{"formula": "clean (110) surface of molybdenum", "case": "surface Mo atom (bonded to 10 Mo, and to 3 C of the adsorbate; 0.1 Å above the adsorbate-free surface's top heavy atom) beside the adsorbed product of the step RuCp2 → Ru(C5H5)* + C5H5*, adsorption density 0.89 nm⁻²", "xc": "RPBE ΔSCF on r2SCAN+rVV10 geometries", "remark": "its lab check passed, but had no case like this; the product may have lower forms", "molybdenum 3d5/2 electron binding energy below the Fermi level after calibration against a single experimental peak [eV]": 227.77, "Mo 3d5/2 CLS relative to the substrate component [eV]": -0.13}